Co1 H5 La1 (Immm) / r2SCAN+rVV10 / calculated least direct gap: 0.99 eV
Sc3SnN (Pm-3m) / DFT (r2SCAN) / resistivity at 300 K of a square wire 8 nm wide in r2SCAN: 53.8 μΩ cm
H1 P1 Sr1 Zn1 (P4/nmm) / hybrid DFT (HSE06) / volume: 18.0 Å³/atom
Pb3 S4 Sb2 Te2 (R-3m) / r2SCAN+rVV10 / net magnetic moment: 0.00 μB/atom
Au1 Ga8 (R-3m) / DFT (r2SCAN) / width of the hyperbolic range of photon energy: 0.00 eV / chroma C*: 1 / lightness L*: 96 / redness a*: 0.00 / yellowness b*: -1 / least plasma energy over polarisations: 8.09 eV
Ag1 Te2 Y1 (P3m1) / r2SCAN+rVV10 / net magnetic moment: 0.00 μB/atom
Ba1 Hf1 O6 Sr1 Zr1 (F-43m) / hybrid DFT (HSE06) / calculated least direct gap: 5.01 eV / density: 6.83 g/cm³ / energy above competing phases: 25 meV/atom
Ba2 Ca1 H1 O6 Ta1 (Cm) / DFT (r2SCAN) / density: 6.29 g/cm³ / energy above competing phases: 39 meV/atom / cohesive energy: 6.02 eV/atom
Ga1 Ge1 Pt1 (F-43m) / a learned potential, on a structure that the potential relaxed and DFT didn't / volume by a learned potential, on a structure that it relaxed and DFT didn't: 17.38 Å³ per atom / formation energy by a learned potential, on a structure that it relaxed and DFT didn't: -0.486 eV per atom / energy above rivals by a learned potential, on a structure that it relaxed and DFT didn't: -9 meV per atom
Sb5 Te4 (C2/m) / r2SCAN, for the best-conducting or the mean polarisation (remark: above a zero of ε1 at 1.45 eV that is too damped to count) / energy of the lowest plasmon for the best-conducting or the mean polarisation: 16.35 eV
Al1 Mg1 Pd2 (Fm-3m) / DFT-PBEsol / resistivity at 300 K of a square wire 8 nm wide: 15.1 μΩ cm
Ba1 P1 Rh1 (P213) / DFT (r2SCAN) / density: 6.56 g/cm³ / energy above competing phases: -122 meV/atom / cohesive energy: 4.75 eV/atom / states at Fermi level: 0.27 per eV per atom